| compound | symmetry | system | functional | remark | result |
|---|---|---|---|---|---|
| hexagonal intermetallic YScPd | P-62m, hexagonal | - | HSE06 | - | electronic density of states near the Fermi level (within about 0.2 eV) 0.894 states/eV per atom |
| cubic intermetallic ZrAu2Ga | Fm-3m, cubic | (110) surface plane, 7.0 Å film | HSE06 | doubtful | electronic density of states near the Fermi level (within about 0.2 eV) 0.468 states/eV per atom |
| tetragonal strontium lanthanum germanide (SrLaGe4) | I-4m2, tetragonal | (100) surface plane, 4.5 Å film | PBEsol | - | electronic density of states near the Fermi level (within about 0.2 eV) 0.656 states/eV per atom |
| cubic intermetallic VCo2Ga | Fm-3m, cubic | (110) surface plane, 8.0 Å film | PBEsol | - | electronic density of states near the Fermi level (within about 0.2 eV) 0.829 states/eV per atom; spin polarisation near the Fermi level 28.44 %; largest local spin magnetic moment μ_spin 0.474 Bohr magnetons |
| TiIrO4 | Pmn21 | (010) surface, 9.1 Å film | OFR2 | doubtful: the average over energy may be far from the value at the Fermi level itself, and can even change the other way | electronic density of states near the Fermi level (within about 0.2 eV) 0.412 states/eV per atom |
| tetragonal titanium selenide (Ti3Se2) | I4/mmm, tetragonal | 2D form, 1 layer | r²SCAN | - | electronic density of states near the Fermi level (within about 0.2 eV) 0.412 states/eV per atom |
| intermetallic PdNi2Zn3 | - | (110) surface slab, about 8 Å thick, with Pt for the outermost Ni | LDA | doubtful | electronic density of states near the Fermi level (within about 0.2 eV) 0.537 states/eV per atom |
| tetragonal hafnium titanium nitride (Hf4TiN5) | I4/m, tetragonal | (001) surface plane, 8.9 Å film | PBEsol | - | electronic density of states near the Fermi level (within about 0.2 eV) 0.468 states/eV per atom |
| monoclinic Zr8N3O2 | C2/m, monoclinic | (110) surface plane, 16.5 Å film | PBEsol | - | electronic density of states near the Fermi level (within about 0.2 eV) 0.645 states/eV per atom |
| L12 zirconium trialuminide | Pm-3m, cubic | - | LDA | - | electronic density of states near the Fermi level (within about 0.2 eV) 0.461 states/eV per atom; mean Fermi velocity ⟨vF⟩ 7.073 10⁵ m/s |
| tetragonal intermetallic MnFe2Ni2 | P4/mmm, tetragonal | - | PBEsol | doubtful: it relaxed to a cell whose proportions differ from the given one's by over 8% | electronic density of states near the Fermi level (within about 0.2 eV) 1.051 states/eV per atom; spin polarisation near the Fermi level 18.01 %; shear modulus (VRH average) 117.7 GPa; Hill-averaged Young's modulus 296.6 GPa; elastic stiffness constant C11 418.2 GPa; elastic stiffness constant C12 32.33 GPa |
| hexagonal intermetallic CaMgIn | P-62m, hexagonal | (10-10) surface plane, 20.7 Å film | PBEsol | doubtful | electronic density of states near the Fermi level (within about 0.2 eV) 0.599 states/eV per atom |
| tetragonal intermetallic U2Ru2Sn | P4/mbm, tetragonal | (100) surface plane, 3.7 Å film | HSE06 | - | electronic density of states near the Fermi level (within about 0.2 eV) 0.754 states/eV per atom |
| L12-ordered AgCu3 | - | (111) surface plane, 4.3 Å film | rev-vdW-DF2 | - | electronic density of states near the Fermi level (within about 0.2 eV) 0.295 states/eV per atom |
| FePt2Ga | I4/mmm | (100) surface, 3.9 Å film | r²SCAN | - | electronic density of states near the Fermi level (within about 0.2 eV) 0.644 states/eV per atom; largest local spin magnetic moment μ_spin 3.543 Bohr magnetons |
| tetragonal intermetallic InGaBi2 | I-42d, tetragonal | - | r²SCAN | - | electronic density of states near the Fermi level (within about 0.2 eV) 0.046 states/eV per atom |
| cubic intermetallic W3Cr | Fm-3m, cubic | (110) surface plane, 6.5 Å film | vdW-DF-cx | doubtful | electronic density of states near the Fermi level (within about 0.2 eV) 0.960 states/eV per atom |
| Mo3Cr4 | I4/mmm | (110) surface, 10.5 Å film | LDA | - | electronic density of states near the Fermi level (within about 0.2 eV) 0.909 states/eV per atom |
| KRh2As2 | I4/mmm | - | r²SCAN | - | electronic density of states near the Fermi level (within about 0.2 eV) 0.307 states/eV per atom |
| rhombohedral intermetallic CoPt2Ni2 | R3m, rhombohedral | (11-20) surface plane, 9.2 Å film | PBEsol | - | electronic density of states near the Fermi level (within about 0.2 eV) 1.468 states/eV per atom; spin polarisation near the Fermi level -56.04 %; largest local spin magnetic moment μ_spin 2.034 Bohr magnetons |
| Sc4RhPd2Ag | R-3m | (10-10) surface, 6.7 Å film | PBEsol | - | electronic density of states near the Fermi level (within about 0.2 eV) 0.808 states/eV per atom |
| Pd6Sn2Si | P-62m | (10-10) surface, 18.0 Å film | r²SCAN | - | electronic density of states near the Fermi level (within about 0.2 eV) 0.263 states/eV per atom |
| orthorhombic gold silver antimonide (Au2Ag6Sb) | Immm, orthorhombic | (010) surface plane, 13.0 Å film | WC | - | electronic density of states near the Fermi level (within about 0.2 eV) 0.319 states/eV per atom |
| tetragonal yttrium zirconium arsenide (YZrAs) | P4/nmm, tetragonal | (100) surface plane, 8.1 Å film | HSE06 | - | electronic density of states near the Fermi level (within about 0.2 eV) 0.848 states/eV per atom |
| orthorhombic intermetallic Ag9Cu | Pmmm, orthorhombic | (110) surface plane, 4.6 Å film | HSE06 | - | electronic density of states near the Fermi level (within about 0.2 eV) 0.223 states/eV per atom |
| Rh3Sn4 | - | (100) film, about 12 Å thick, with Ni for the outermost Rh | HISS | - | electronic density of states near the Fermi level (within about 0.2 eV) 0.384 states/eV per atom |
| V5Mo | C2/m | (010) surface, 8.5 Å film | PBEsol | - | electronic density of states near the Fermi level (within about 0.2 eV) 1.332 states/eV per atom |
| rhombohedral hafnium carbide (Hf4C3) | R-3m, rhombohedral | (11-20) surface plane, 6.5 Å film | r²SCAN | - | electronic density of states near the Fermi level (within about 0.2 eV) 0.473 states/eV per atom |
| monoclinic strontium silver germanide (Sr2Ag2Ge) | C2/c, monoclinic | (010) surface plane, 8.9 Å film | r²SCAN | - | electronic density of states near the Fermi level (within about 0.2 eV) 0.422 states/eV per atom |
| monoclinic intermetallic Ag7In3 | C2/m, monoclinic | (100) surface plane, 14.6 Å film | WC | doubtful | electronic density of states near the Fermi level (within about 0.2 eV) 0.352 states/eV per atom |
| tetragonal Ni7Ge2Si | I4/mmm, tetragonal | (100) surface plane, 7.2 Å film | N12 | - | electronic density of states near the Fermi level (within about 0.2 eV) 0.686 states/eV per atom |
| ScNiC2 | P4/nmm | (100) surface, 8.3 Å film | r²SCAN | - | electronic density of states near the Fermi level (within about 0.2 eV) 0.444 states/eV per atom |